{"formula": "MgCsBr3", "sg": "P63/mmc", "xc": "vdW-DF3-opt1", "volume [Å³/atom]": 31}